Computed values

Formula	Space group	System	Functional	Result
Ga5Ti2Zr	I4/mmm	-	r2SCAN+rVV10	formation energy -0.56 eV/atom
In9Ni2Na	P6/mmm	-	r2SCAN+rVV10	formation energy -0.14 eV/atom
Zr5O2N	C2/c	face: (3 1 1)	r2SCAN	surface energy of the lowest termination of (311) 1.68 J/m²; work function of the lowest termination of (311) 3.65 eV
(10-11) ScBeLa3S7 surface	P63	-	r2SCAN	surface energy 0.70 J/m2